Simulation summary

## L12 HfRh3, at p = 10 GPa
rSCAN results
N(E) within ~0.2 eV of EF: 0.750 states/eV per atom
average Fermi velocity: 4.927 10⁵ m/s